DFT (r2SCAN) run on LiNbO3-type TaLiO3, Sc(Li) defect finished: QTAIM charge of the Sc atom with the defect in the +2 charge state = 2.11 e